DFT results

[rev-vdW-DF2] stack of α-In2Se3-type In2S3 (fourfold side up), α-In2Se3-type In2S3 (fourfold side up) and α-In2Se3-type In2S3 (fourfold side down) (bottom to top) in AcBbA BaCcB CaAbC stacking, sites lettered from the bottom, anions in capitals (remark: not checked against measurements; rough, as the gap is nearly or fully closed): E_VBM − E_vac (top side) = -6.176 eV, CBM vs. vacuum (top surface) = -6.223 eV
[HSE06 on r²SCAN+rVV10 geometries] 5-layer stack of BN in Ab Ba Cb Ba Ab stacking, sites lettered from the bottom, anions in capitals (remark: not checked against measurements): valence-band maximum (VBM) energy referenced to the upper vacuum level, at a fraction 0.95 of the path from Γ to K = -6.554 eV, fraction of the VBM state localized on layer 1 from the bottom = 3 %, fraction of the VBM state localized on layer 2 from the bottom = 10 %, fraction of the VBM state localized on layer 3 from the bottom = 73 %, fraction of the VBM state localized on layer 4 from the bottom = 10 %, fraction of the VBM state localized on layer 5 from the bottom = 3 %
[r²SCAN+rVV10] 5-layer stack of MoS2 in AbA BcB CaC AbA CaC stacking, sites lettered from the bottom, anions in capitals (remark: not checked against measurements): valence band maximum at the Γ point with respect to the top-surface vacuum level = -5.507 eV, fraction of the VBM state localized on layer 1 from the bottom = 1 %, fraction of the VBM state localized on layer 2 from the bottom = 12 %, fraction of the VBM state localized on layer 3 from the bottom = 36 %, fraction of the VBM state localized on layer 4 from the bottom = 41 %, fraction of the VBM state localized on layer 5 from the bottom = 10 %
[HSE06 on r²SCAN+rVV10 geometries] a parallel bilayer of WSe2 in AbA BcB stacking, under a vertical pressure of 0.5 GPa, sites lettered from the bottom, anions in capitals (remark: not checked against measurements): valence band maximum at the Γ point with respect to the top-surface vacuum level = -5.399 eV, fraction of the VBM state localized on layer 1 from the bottom = 47 %, fraction of the VBM state localized on layer 2 from the bottom = 53 %, E_CBM(K) − E_vac (top side) = -3.519 eV, layer 1 contribution to the CBM (layers counted from the bottom) = 100 %, layer 2 contribution to the CBM (layers counted from the bottom) = 0.00 %
[r²SCAN+rVV10] antiparallel bilayer of CdI2-type ZnCl2 on H-MoTe2 in AbA CbA stacking, sites lettered from the bottom, anions in capitals, strained to a common lattice (remark: not checked against measurements): E_v(K) vs. top-surface vacuum level = -4.924 eV, fraction of the VBM state localized on layer 1 from the bottom = 100 %, fraction of the VBM state localized on layer 2 from the bottom = 0.00 %, E_CBM(K) − E_vac (top side) = -3.733 eV, layer 1 contribution to the CBM (layers counted from the bottom) = 100 %, layer 2 contribution to the CBM (layers counted from the bottom) = 0.00 %
[r²SCAN+rVV10] a parallel bilayer of MgCl2 on H-MoTe2 in AbA BcA stacking, sites lettered from the bottom, anions in capitals, strained to a common lattice (remark: not checked against measurements): E_v(K) vs. top-surface vacuum level = -4.947 eV, fraction of the VBM state localized on layer 1 from the bottom = 100 %, fraction of the VBM state localized on layer 2 from the bottom = 0.00 %, E_CBM(K) − E_vac (top side) = -3.819 eV, layer 1 contribution to the CBM (layers counted from the bottom) = 100 %, layer 2 contribution to the CBM (layers counted from the bottom) = 0.00 %
[rev-vdW-DF2] AbA BcB-stacked MoSe2 bilayer at 0° twist, at +4% biaxial strain, sites lettered from the bottom, anions in capitals (remark: not checked against measurements): E_VBM − E_vac (top side) = -5.176 eV, CBM vs. vacuum (top surface) = -4.634 eV
[rev-vdW-DF2 with spin-orbit coupling] 4-layer stack of InSe in AbbA BccB CbbC AccA stacking, sites lettered from the bottom, anions in capitals (remark: not checked against measurements): valence-band maximum (VBM) energy referenced to the upper vacuum level, at a fraction 0.15 of the path from Γ to K = -5.614 eV, fraction of the VBM state localized on layer 1 from the bottom = 16 %, fraction of the VBM state localized on layer 2 from the bottom = 34 %, fraction of the VBM state localized on layer 3 from the bottom = 34 %, fraction of the VBM state localized on layer 4 from the bottom = 16 %, E_CBM(Γ) − E_vac (top side) = -5.024 eV
[rev-vdW-DF2 with spin-orbit coupling] a stack of MoS2, WS2 and MoS2 (bottom to top) in AbA CaC AbA stacking, sites lettered from the bottom, anions in capitals, strained to a common lattice (remark: not checked against measurements): valence band maximum at the Γ point with respect to the top-surface vacuum level = -5.539 eV, fraction of the VBM state localized on layer 1 from the bottom = 19 %, fraction of the VBM state localized on layer 2 from the bottom = 62 %, fraction of the VBM state localized on layer 3 from the bottom = 19 %, energy of the conduction band bottom at 0.53 of the Γ-to-K line with the top-side vacuum level set to zero = -4.499 eV, layer 1 contribution to the CBM (layers counted from the bottom) = 29 %
[DFT-LDA] parallel-stacked bilayer SnSe2 (AbC AbC), sites lettered from the bottom, anions in capitals (remark: not checked against measurements): E_VBM − E_vac (top side) = -6.038 eV, CBM vs. vacuum (top surface) = -5.514 eV
[rev-vdW-DF2] single-layer SnS2 stacked on polar single-layer Ga2S3 with the α-In2Se3 structure, 1×1 on 1×1 cells, the polar layer strained to fit, the polar layer's dipole away from SnS2, which lies on its sixfold side (remark: not checked against measurements): E_VBM − E_vac (top side) = -6.941 eV, CBM vs. vacuum (top surface) = -5.543 eV
[DFT-LDA] single-layer PtS2 stacked on single-layer GaS in the parallel AbbA CaB arrangement, sites lettered from the bottom, anions in capitals, strained to a common lattice (remark: not checked against measurements): E_VBM − E_vac (top side) = -6.087 eV, CBM vs. vacuum (top surface) = -4.735 eV
[rev-vdW-DF2] a bilayer of WSSe (S-W-Se from the bottom) on WSe2 in AbA CaC stacking, sites lettered from the bottom, anions in capitals, strained to a common lattice (remark: not checked against measurements): E_VBM − E_vac (top side) = -4.586 eV, CBM vs. vacuum (top surface) = -3.686 eV
[r²SCAN+rVV10] monolayer WS2 supported by a polar CuInP2S6 monolayer, 2×2 on 1×1 cells, the polar layer strained to fit, the polar layer's dipole away from WS2, which lies on its side without the Cu (remark: not checked against measurements): valence band maximum relative to the vacuum above (at Γ in the supercell's folded zone) = -5.923 eV, fraction of the VBM state localized on layer 1 from the bottom = 6 %, fraction of the VBM state localized on layer 2 from the bottom = 94 %, E_CBM − E_vac (top-side vacuum, Γ of the supercell BZ) = -5.035 eV, layer 1 contribution to the CBM (layers counted from the bottom) = 96 %, layer 2 contribution to the CBM (layers counted from the bottom) = 4 %
[rev-vdW-DF2 with spin-orbit coupling] stack of α-In2Se3 (fourfold side up), α-In2Se3 (fourfold side down) and α-In2Se3 (fourfold side down) (bottom to top) in AcBbA BcCaB CaAbC stacking, sites lettered from the bottom, anions in capitals (remark: not checked against measurements; rough, as the gap is nearly or fully closed): VBM with respect to the top-side vacuum level (at 0.30 of the way from Γ to M) = -6.456 eV, fraction of the VBM state localized on layer 1 from the bottom = 0.00 %, fraction of the VBM state localized on layer 2 from the bottom = 0.00 %, fraction of the VBM state localized on layer 3 from the bottom = 100 %, energy of the conduction band bottom at 0.08 of the Γ-to-K line with the top-side vacuum level set to zero = -6.471 eV, layer 1 contribution to the CBM (layers counted from the bottom) = 2 %
[rev-vdW-DF2] an 8-layer stack of H-MoTe2 in AbA BcB CaC AbA BcB CaC AbA BcB stacking, sites lettered from the bottom, anions in capitals (remark: not checked against measurements): E_VBM − E_vac (top side) = -5.066 eV, CBM vs. vacuum (top surface) = -4.483 eV